At the r2SCAN meta-GGA level, substitutional Al on the Si site at the C core of the basal 30° Shockley partial dislocation in CSi in P63mc, #186 (4H polytype, Burgers vector 1/3⟨1-100⟩, line along ⟨11-20⟩, glide plane (0001), core structure: glide set, with its core atoms paired along the line, one defect per 12.3 Å of line) shows a nearest-neighbor distance of Al in bulk, q = -1 of 1.97 angstrom and a net charge on the aluminum atom from Löwdin population analysis, for the bulk defect with total charge -1 of 0.83 e.